Crystal & Space group & Case & Method & Remark & Result \\
\hline
GaInO4Zn & R3m & Cr(Ga) & r2SCAN & - & μ_Cr in the PAW sphere at defect charge state q = 0 2.57 Bohr magnetons \\
Ti2AlN & P63/mmc & - & TASK & not checked against measurements & ρλ along the a axis at constant λ 13.2 ×10⁻¹⁶ Ω m²; c-axis ρ₀λ figure of merit in the constant-mean-free-path approximation 14.4 ×10⁻¹⁶ Ω m²; ρλ averaged over directions at constant λ 13.6 ×10⁻¹⁶ Ω m² \\
(100)-cut slab of θ-Al2O3 (C2/m) with 6 cationic layers and vacuum on both sides & - & indexed on a 11.8 × 2.9 × 5.6 Å cell, 2×1 cell, with 2 HCl taken up on each face per 33 Å² cell & one-shot HSE06 on r2SCAN+rVV10 orbitals and geometries & not checked against measurements; some molecules are loosely bound and turn easily; sensitive to the arrangement of H; the k-mesh can miss a band edge & depth of the bulk conduction band minimum below the mean vacuum level of the two faces 3.28 eV \\
aqueous cleavage of the Sn-O bond of Sn(CH3)(OH)2-OSn(OH)2CH3 (a cluster model of a tin-oxo resist) by HF2⁻ & - & 3 further explicit waters, etchant at 1 mol/L, a path on which the metal first binds the new group & r2SCAN-D4/SMD//B3LYP-D4 & this method missed its lab check; the change with temperature is unreliable; the metal has fewer neighbors than in many solids, so may react far more easily than its film; the metal may hold too few waters; ωB97M-V's barriers on metals are below measured ones; forms with a further bridge, which can be much lower, were left out & log10 of the per-bond transition state theory rate in s⁻¹ at 80 °C in 1 M etchant 8.0 \\
Mo(321) with adsorbed cyclo-C(CH2CH3)CH2CHCHCHCH & - & - & rev-vdW-DF2 & - & shortest C–Mo bond length between adsorbate and surface 2.22 angstrom; shortest H–Mo bond length between adsorbate and surface 1.93 angstrom; longest C-C bond length in the adsorbate 1.53 angstrom; C-H bond length of the adsorbed species 1.23 angstrom \\
a-InGaZnO (In:Ga:Zn = 2:1:1) & - & O atom (bonded to 3 In and 1 Ga; 3.60 Å from the defect) at interstitial H (charge +1; as a hydroxyl; nearest metals Zn at 2.5 Å, Ga at 2.5 Å, In at 2.6 Å, Ga at 2.7 Å and In at 2.8 Å) & HSE06 on r2SCAN geometries & such values missed their lab check; a learned potential made the glass & C_Q(¹⁷O) -2.67 MHz \\
Ru(0001) slab with an ordered (2×2) overlayer of O adatoms in threefold hcp positions (¼ monolayer) & - & C atom (in C3H7ClSi; bonded to 2 H, C and Si) of reacted Si(nPr)Cl3 (split into C3H7ClSi (on O and Ru) and 2 × Cl (on Ru)), coverage 0.99 per nm² & PBEsol ΔSCF on r2SCAN+rVV10 geometries & not checked against measurements; other products may be lower & core-level C 1s binding-energy shift (relative to C bonded to 2 H, C and Si in gaseous Si(nPr)Cl3, after adding the adsorbate-free surface's work function) -1.61 eV \\
the gas-phase reaction Sc(Me-amd)3 → Sc(Me-amd)2 + Me-amd & - & Me-amd: N,N'-dimethylacetamidinate & ωB97M(2)//PBE0-D3(BJ) & not checked against measurements & reaction enthalpy at 298 K 465.4 kJ mol⁻¹ \\
clean iridium (111) surface & - & reaction MoO2Cl* → MoO2* + Cl* (further dissociation; following MoO2Cl2 → MoO2Cl* + Cl*; the grafted Mo is bonded to three Ir of the surface), 1.02 nm² cell & RPBE//r2SCAN+rVV10 & not checked against measurements & barrier height 0.68 eV; energy barrier of the reverse step 0.10 eV \\
Si–O bond cleavage by aqueous HF2⁻ in the low-k organosilicate cluster model Si(CH3)2(OH)-OSiH3 & - & 3 further explicit waters, etchant at 1 mol/L, associative path & ωB97M-V/SMD//B3LYP-D4 & this method missed its lab check & electronic energy of the reactant complex relative to the isolated reactants -42.7 kJ mol⁻¹; electronic energy of the first transition state (Si-F bond formation) relative to the separated reactants 8.4 kJ mol⁻¹; electronic energy ΔE of the addition intermediate referenced to the free reactants -5.8 kJ mol⁻¹; ΔE(TS2, Si–O cleavage + H transfer) vs. separated reactants -3.3 kJ mol⁻¹; ΔE_elec of the product complex vs. separated reactants -45.4 kJ mol⁻¹ \\
amorphous indium-gallium oxide (1:1 In:Ga) & - & O atom (bonded to 3 In; 3.67 Å from the defect) at interstitial H (charge -1; as a hydroxyl; nearest metals Ga at 2.4 Å, Ga at 2.5 Å, In at 2.7 Å, In at 2.7 Å and Ga at 2.7 Å) & HSE06 on r2SCAN geometries & such values missed their lab check; a learned potential made the glass; metals trap two of the electrons, and in HSE06 such forms are almost never as stable as charge +1; includes a lasting rearrangement of the glass & C_Q(¹⁷O) 5.34 MHz \\
Cu interstitial in a-SnO2 & - & charge +2, Fermi level at mid-gap, mean over cells' lowest sites & HSE06 on r2SCAN geometries & not checked against measurements; a learned potential made the glass & solution energy referenced to the isolated Cu atom -5.76 eV \\